DFT results

r²SCAN+rVV10 predicts that rhombohedral Ac3CeCs3S8 in R-3m, No. 166 has an electron density of states mass of 27 m_e, an effective density of conduction states at 300 K of 3.5e+21 per cm³, a distance to the next conduction band of 0.15 eV, a hole mass of 1.7 m_e, a hole density of states mass of 4.8 m_e and an effective density of valence states at 300 K of 2.7e+20 per cm³. DFT-r2SCAN predicts that triclinic O7S2Sr in P-1, No. 2 has an electrons per atom (filled shells, S 3p) of 1.3, a band centre from the valence band top (filled shells, S 3p) of -6.04 eV, an electrons per atom (filled shells, O 2p) of 4.9 and a band centre from the valence band top (filled shells, O 2p) of -2.63 eV. DFT-r2SCAN gives CaScAl2 in P4/mmm a quadrupole coupling size (Sc) of 10.6 MHz, a highest NQR line (Sc) of 2.26 MHz, a field gradient Vzz (Al) of -0.04 ×10²¹ V/m², a field gradient's asymmetry (Al) of 0.00, a quadrupole coupling size (Al) of 0.143 MHz and a highest NQR line (Al) of 0.043 MHz. DFT-r2SCAN predicts that tetragonal In3Ni12Zn in P4/mmm, No. 123 has a magnetisation of 0.25 T and a spin polarisation at Fermi level of -62 %. DFT-r2SCAN predicts that Sr2Rh4Bi3 in Cmce has a nearest neighbours (Rh–Bi) of 2.72 Å and a nearest neighbours (Sr–Rh) of 3.00 Å. r²SCAN shifted to the HSE06 gap gives orthorhombic IrPTe in Pbca, No. 61 a refractive index at long wavelengths of 3.95, an electronic permittivity of 15.6, a refractive index at 589 nm of 4.78, a birefringence at long wavelengths of 0.364, a birefringence at 589 nm of 0.512 and an onset of direct absorption at 1 per μm of 1.74 eV. DFT-r2SCAN predicts that orthorhombic Cu3Zn8Zr3 in Immm, No. 71 has a states at the Fermi level per eV per atom of its element (Zr 4d) of 1.17, a states at the Fermi level per eV per atom of its element (Cu 3d) of 0.12 and a states at the Fermi level per eV per atom of its element (Zn 3d) of 0.013. DFT-r2SCAN gives tetragonal IrRh3Zn4 in P4/mmm, No. 123 an energy of formation of -0.4 eV per atom. r²SCAN+rVV10 predicts that monoclinic C11H18INO6 in P21, No. 4 has a nearest neighbours (H–O) of 1.00 Å, a nearest neighbours (H–N) of 1.02 Å, a nearest neighbours (C–H) of 1.09 Å, a nearest neighbours (C–O) of 1.21 Å and a nearest neighbours (C–I) of 2.16 Å. DFT-r2SCAN gives tetragonal Ag2AuIn in I-4m2, No. 119 a colour CIELAB (L*) of 87, a colour CIELAB (a*) of 1, a colour CIELAB (b*) of 4 and a colour CIELAB (C*) of 4. DFT-r2SCAN gives rhombohedral Ge2Na6Pt in R-3m, No. 166 a volume of 24 Å³ per atom. r²SCAN+rVV10 predicts that SnTe2 in R-3m has an absorption of a small sphere in water (400 to 700 nm) of 16 μm²/μm³ and an absorption of a small sphere in water (700 to 1350 nm) of 5.6 μm²/μm³.